Computed values

amorphous InGaZnO4, O atom (bonded to 1 In, 2 Ga and 1 Zn; 3.14 Å from the defect) at interstitial H (charge -1; as a hydroxyl; nearest metals Zn at 2.4 Å, Ga at 2.7 Å, In at 2.8 Å, In at 2.9 Å and Zn at 3.3 Å) | LAK on r2SCAN geometries (remark: such values missed their lab check; a learned potential made the glass; metals trap two of the electrons, and in HSE06 such forms are almost never as stable as charge +1; includes a lasting rearrangement of the glass) | ¹⁷O NMR quadrupolar coupling parameter C_Q -2.44 MHz
non-crystalline Ga2O3, O atom (bonded to 3 Ga at 1.88 to 1.96 Å), defect-free, quenched sample 2 | LAK on r2SCAN geometries (remark: such values missed their lab check; a learned potential made the glass) | ¹⁷O NMR quadrupolar coupling parameter C_Q 5.31 MHz
a-In–Ga–Zn–O with cation ratio In:Ga:Zn = 2:1:1, O atom (bonded to 2 In and 1 Zn; 3.71 Å from the defect) at an O vacancy holding one H (charge -1; as H on metal; the missing O was bonded to 3 In and 1 Zn; nearest metals Zn at 1.8 Å, In at 2.2 Å, In at 2.7 Å, In at 2.8 Å and In at 3.4 Å) | HSE06 on r2SCAN geometries (remark: such values missed their lab check; a learned potential made the glass; it may ionize in a larger cell; metals trap two of the electrons, and in HSE06 such forms are almost never as stable as charge +1) | ¹⁷O NMR quadrupolar coupling parameter C_Q -2.26 MHz
a-In–Ga–Zn–O with cation ratio In:Ga:Zn = 5:1:3, O atom (bonded to 1 In and 2 Zn at 2.02 to 2.20 Å), defect-free, quenched sample 3 | LAK on r2SCAN geometries (remark: such values missed their lab check; a learned potential made the glass) | ¹⁷O NMR quadrupolar coupling parameter C_Q -2.04 MHz
amorphous In-Ga-O with In:Ga = 1:5, O atom (bonded to 1 In and 2 Ga; 2.56 Å from the defect) at an O vacancy holding one H (charge -1; as H on metal; the missing O was bonded to 3 Ga; nearest metals Ga at 1.9 Å, Ga at 2.0 Å, Ga at 2.6 Å, Ga at 3.2 Å and Ga at 3.4 Å) | LAK on r2SCAN geometries (remark: such values missed their lab check; a learned potential made the glass; metals trap two of the electrons, and in HSE06 such forms are almost never as stable as charge +1) | ¹⁷O NMR quadrupolar coupling parameter C_Q 4.39 MHz
a-In–Ga–Zn–O with cation ratio In:Ga:Zn = 2:2:1, O atom (bonded to 1 In and 2 Ga at 1.84 to 2.18 Å), defect-free, quenched sample 8 | LAK on r2SCAN geometries (remark: such values missed their lab check; a learned potential made the glass) | ¹⁷O NMR quadrupolar coupling parameter C_Q 4.95 MHz
amorphous Ga-Zn oxide (Ga:Zn = 2:1), O atom (bonded to 2 Ga and 2 Zn; 2.68 Å from the defect) at interstitial H (charge -1; as a hydroxyl; nearest metals Zn at 2.4 Å, Zn at 2.5 Å, Zn at 2.6 Å, Zn at 2.8 Å and Ga at 2.8 Å) | HSE06 on r2SCAN geometries (remark: such values missed their lab check; a learned potential made the glass; metals trap two of the electrons, and in HSE06 such forms are almost never as stable as charge +1; includes a lasting rearrangement of the glass) | ¹⁷O NMR quadrupolar coupling parameter C_Q -3.86 MHz
amorphous In-Zn-O with In:Zn = 1:3, O atom (bonded to 3 In and 1 Zn; 3.95 Å from the defect) at an O vacancy holding one H (charge +1; as H on metal; the missing O was bonded to 3 In and 1 Zn; nearest metals Zn at 2.0 Å, In at 2.1 Å, In at 2.2 Å, In at 2.7 Å and Zn at 2.8 Å) | r2SCAN meta-GGA (remark: such values missed their lab check; a learned potential made the glass) | ¹⁷O NMR quadrupolar coupling parameter C_Q -4.08 MHz | EFG asymmetry parameter η 0.72
amorphous In-Ga-Zn oxide (In:Ga:Zn = 1:3:6), O atom (bonded to 1 In and 3 Zn; 2.79 Å from the defect) at an O vacancy holding one H (charge -1; as H on metal; the missing O was bonded to 2 Ga and 2 Zn; nearest metals Ga at 1.3 Å, Zn at 1.8 Å, Zn at 2.0 Å, Zn at 3.1 Å and Ga at 3.6 Å) | LAK on r2SCAN geometries (remark: such values missed their lab check; a learned potential made the glass; metals trap two of the electrons, and in HSE06 such forms are almost never as stable as charge +1; includes a lasting rearrangement of the glass) | ¹⁷O NMR quadrupolar coupling parameter C_Q 3.50 MHz
a-In–Ga–Zn–O with cation ratio In:Ga:Zn = 5:1:6, O atom (bonded to 2 In and 1 Zn; 2.47 Å from the defect) at an O vacancy (charge +2; the missing O was bonded to 2 In and 2 Zn; nearest metals In at 2.2 Å, Zn at 2.2 Å, Zn at 2.2 Å, In at 2.3 Å and Zn at 3.6 Å) | r2SCAN meta-GGA (remark: such values missed their lab check; a learned potential made the glass; includes a lasting rearrangement of the glass) | ¹⁷O NMR quadrupolar coupling parameter C_Q 6.29 MHz | EFG asymmetry parameter η 0.18
a-In–Ga–Zn–O with cation ratio In:Ga:Zn = 3:1:1, O atom (neighbours Ga at 1.91 Å (which has 4 O), In at 2.16 Å (5 O), In at 2.18 Å (6 O), In at 2.33 Å (6 O); 2.5 Å from the defect) at an O vacancy (charge 0; the missing O was bonded to 3 In and 1 Ga; nearest metals In at 2.1 Å, In at 2.1 Å, Ga at 2.2 Å, In at 2.4 Å and In at 2.6 Å) | r2SCAN meta-GGA (remark: such values missed their lab check; a learned potential made the glass; it may ionize in a larger cell) | ¹⁷O NMR quadrupolar coupling parameter C_Q 2.32 MHz | EFG asymmetry parameter η 0.47
amorphous Ga-Zn-O with Ga:Zn = 1:1, O atom (bonded to 2 Ga and 2 Zn; to 1 Ga and 2 Zn without the defect; 3.86 Å from the defect) at an O vacancy (charge +2; the missing O was bonded to 1 Ga and 3 Zn; nearest metals Ga at 2.1 Å, Zn at 2.2 Å, Zn at 2.2 Å, Zn at 2.2 Å and Ga at 3.0 Å) | HSE06 on r2SCAN geometries (remark: such values missed their lab check; a learned potential made the glass; includes a lasting rearrangement of the glass) | ¹⁷O NMR quadrupolar coupling parameter C_Q -3.48 MHz
a-In–Ga–Zn–O with cation ratio In:Ga:Zn = 3:1:2, O atom (bonded to 3 In and 1 Zn at 2.13 to 2.20 Å), defect-free, quenched sample 7 | HSE06 on r2SCAN geometries (remark: such values missed their lab check; a learned potential made the glass; the sign means little, as η is near 1) | ¹⁷O NMR quadrupolar coupling parameter C_Q 1.43 MHz
a-In–Ga–Zn–O with cation ratio In:Ga:Zn = 1:2:1, O atom (bonded to 2 Ga and 1 Zn; 2.74 Å from the defect) at an O vacancy (charge +2; the missing O was bonded to 1 In and 2 Ga; nearest metals Ga at 2.1 Å, In at 2.4 Å, Ga at 2.5 Å, Ga at 3.2 Å and Ga at 3.4 Å) | HSE06 on r2SCAN geometries (remark: such values missed their lab check; a learned potential made the glass) | ¹⁷O NMR quadrupolar coupling parameter C_Q 5.82 MHz
amorphous In-Ga-Zn oxide (In:Ga:Zn = 1:3:2), O atom (bonded to 1 Ga and 2 Zn; 3.58 Å from the defect) at interstitial H (charge -1; as a hydroxyl; nearest metals Ga at 2.5 Å, Zn at 2.5 Å, Ga at 2.6 Å, In at 3.0 Å and Zn at 3.4 Å) | LAK on r2SCAN geometries (remark: such values missed their lab check; a learned potential made the glass; metals trap two of the electrons, and in HSE06 such forms are almost never as stable as charge +1) | ¹⁷O NMR quadrupolar coupling parameter C_Q 4.85 MHz
amorphous Ga-Zn oxide (Ga:Zn = 1:5), O atom (bonded to 1 Ga and 2 Zn at 1.79 to 1.93 Å), defect-free, quenched sample 2 | HSE06 on r2SCAN geometries (remark: such values missed their lab check; a learned potential made the glass) | ¹⁷O NMR quadrupolar coupling parameter C_Q -3.76 MHz
amorphous In-Ga-O with In:Ga = 3:1, O atom (bonded to 3 In and 1 Ga at 1.82 to 2.41 Å), defect-free, quenched sample 3 | r2SCAN meta-GGA (remark: such values missed their lab check; a learned potential made the glass) | ¹⁷O NMR quadrupolar coupling parameter C_Q -2.83 MHz | EFG asymmetry parameter η 0.16
amorphous In-Ga oxide (In:Ga = 1:1), O atom (bonded to 1 In and 2 Ga; 2.68 Å from the defect) at interstitial H (charge -1; as a hydroxyl; nearest metals Ga at 2.4 Å, In at 2.6 Å, Ga at 2.9 Å, Ga at 3.0 Å and Ga at 3.1 Å) | HSE06 on r2SCAN geometries (remark: such values missed their lab check; a learned potential made the glass; metals trap two of the electrons, and in HSE06 such forms are almost never as stable as charge +1; includes a lasting rearrangement of the glass) | ¹⁷O NMR quadrupolar coupling parameter C_Q 5.68 MHz
a-In–Ga–Zn–O with cation ratio In:Ga:Zn = 4:2:3, O atom (bonded to 2 In and 1 Zn; 2.64 Å from the defect) at interstitial H (charge -1; as H on metal; nearest metals Zn at 1.8 Å, In at 1.9 Å, Zn at 3.0 Å, Zn at 3.1 Å and In at 3.2 Å) | HSE06 on r2SCAN geometries (remark: such values missed their lab check; a learned potential made the glass; usually not the lowest form at this charge) | ¹⁷O NMR quadrupolar coupling parameter C_Q 5.16 MHz
amorphous In-Zn oxide (In:Zn = 5:1), O atom (bonded to 3 In; 3.11 Å from the defect) at an O vacancy holding one H (charge +1; as H on metal; the missing O was bonded to 3 In; nearest metals In at 2.1 Å, In at 2.3 Å, In at 2.5 Å, In at 3.1 Å and In at 3.2 Å) | HSE06 on r2SCAN geometries (remark: such values missed their lab check; a learned potential made the glass) | ¹⁷O NMR quadrupolar coupling parameter C_Q 8.34 MHz
a-In–Ga–Zn–O with cation ratio In:Ga:Zn = 1:1:4, O atom (bonded to 4 Zn; 3.73 Å from the defect) at interstitial H (charge -1; as a hydroxyl; nearest metals Zn at 2.5 Å, Zn at 2.5 Å, Zn at 2.5 Å, Zn at 2.6 Å and Zn at 3.1 Å) | HSE06 on r2SCAN geometries (remark: such values missed their lab check; a learned potential made the glass; metals trap two of the electrons, and in HSE06 such forms are almost never as stable as charge +1) | ¹⁷O NMR quadrupolar coupling parameter C_Q 2.36 MHz
a-In–Ga–Zn–O with cation ratio In:Ga:Zn = 1:4:1, O atom (bonded to 1 In and 3 Ga; to 1 In and 2 Ga without the defect; 2.75 Å from the defect) at interstitial H (charge -1; as a hydroxyl; nearest metals Ga at 2.4 Å, Ga at 2.4 Å, Ga at 2.5 Å, In at 2.7 Å and In at 2.9 Å) | LAK on r2SCAN geometries (remark: such values missed their lab check; a learned potential made the glass; metals trap two of the electrons, and in HSE06 such forms are almost never as stable as charge +1; includes a lasting rearrangement of the glass) | ¹⁷O NMR quadrupolar coupling parameter C_Q 2.96 MHz
a-In–Ga–Zn–O with cation ratio In:Ga:Zn = 2:1:2, O atom (bonded to 1 In, 1 Ga and 1 Zn; 3.52 Å from the defect) at an O vacancy (charge +2; the missing O was bonded to 3 In; nearest metals In at 2.2 Å, In at 2.9 Å, In at 3.0 Å, Zn at 3.1 Å and Ga at 3.6 Å) | r2SCAN meta-GGA (remark: such values missed their lab check; a learned potential made the glass) | ¹⁷O NMR quadrupolar coupling parameter C_Q 4.00 MHz | EFG asymmetry parameter η 0.37
amorphous In-Ga-Zn oxide (In:Ga:Zn = 1:1:2), O atom (bonded to 4 Zn; 2.50 Å from the defect) at an O vacancy (charge +2; the missing O was bonded to 1 In and 3 Zn; nearest metals In at 2.1 Å, Zn at 2.3 Å, Zn at 2.5 Å, Zn at 2.8 Å and Ga at 3.4 Å) | r2SCAN meta-GGA (remark: such values missed their lab check; a learned potential made the glass) | ¹⁷O NMR quadrupolar coupling parameter C_Q 1.85 MHz | EFG asymmetry parameter η 0.70